When Zr3N2 (R-3c) is calculated with SevenNet-l3i5 (machine-learned potential), the volume is 14.7 Å³/atom.